Simulation summary

Sr2BiInO6 [P21/c] | DFT-r2SCAN | B0 134 GPa